Calculated properties

## monoclinic sodium iron oxide (NaFe5O8) (C2/m, monoclinic)
r2SCAN+U results
net magnetic moment: 0.4 μB per atom

## orthorhombic intermetallic ScMoRe (Imma, orthorhombic)
r2SCAN results
net magnetic moment: 0.0 μB per atom

## C15 CaIr2 (Fd-3m, cubic)
PBE results
net magnetic moment: 0.0 μB per atom

## RbKCoO3 (P21/m)
r2SCAN+U results
net magnetic moment: 0.0 μB per atom

## orthorhombic rhodium tin arsenide (Rh4SnAs3) (Imm2, orthorhombic)
r2SCAN results
net magnetic moment: 0.0 μB per atom

## tetragonal LiScGeO4 (P4_122, tetragonal)
r2SCAN results
net magnetic moment: 0.0 μB per atom

## monoclinic K4(B3H8)2(B12H12) (C2/m, monoclinic)
r2SCAN results
net magnetic moment: 0.0 μB per atom

## hexagonal gadolinium silver germanide (GdAgGe) (P6_3mc, hexagonal)
r2SCAN results
net magnetic moment: 0.0 μB per atom

## cubic intermetallic CaCu2In (Fm-3m, cubic)
r2SCAN results
net magnetic moment: 0.0 μB per atom

## rhombohedral Cs2Ba(CO3)2 (R-3m, rhombohedral)
r2SCAN+rVV10 results
net magnetic moment: 0.0 μB per atom

## rhombohedral intermetallic Y2Pt3Zn14 (R-3m, rhombohedral)
r2SCAN results
net magnetic moment: 0.0 μB per atom

## Sr2Ni2O5 (Pbam)
r2SCAN results
net magnetic moment: 0.0 μB per atom

## tetragonal cerium aluminum germanide (Ce2AlGe2) (P4/mbm, tetragonal)
r2SCAN results
net magnetic moment: 0.0 μB per atom

## orthorhombic AsPO4 (Pnma, orthorhombic)
r2SCAN+rVV10 results
net magnetic moment: 0.0 μB per atom

## tetragonal CsCrBr3 (cesium chromium tribromide) (P4/mbm, tetragonal)
r2SCAN+U+rVV10 results
net magnetic moment: 0.8 μB per atom

## tetragonal intermetallic Zr2Al (I4/mcm, tetragonal)
r2SCAN results
net magnetic moment: 0.0 μB per atom